First-principles data

Crystal	Theory	Remark	Result
Si₀.₅B₀.₂₅P₀.₂₅O₂ glass	DFT (r2SCAN)	a learned potential made the glass	total dielectric constant (electronic + ionic) 3.99
Sb₀.₄Te₀.₀₅Se₀.₅₅ glass	DFT (r2SCAN)	a learned potential made the glass	total dielectric constant (electronic + ionic) 29.8
Si₀.₅K₀.₃B₀.₁₂P₀.₀₈O₁.₅₃ glass	r2SCAN+rVV10	a learned potential made the glass	density 2.222 g/cm3; avg. CN of cations 4.68; mean nearest-neighbour bond distance 2.133 Å; energy of formation from the elements -2.73 eV per atom
Ge₀.₁₈As₀.₂₇Te₀.₃₉₆Se₀.₁₅₄ glass	a learned potential	-	density 4.933 g/cm3; number density of atoms 30.95 atoms/nm³; ⟨r⟩ 2.686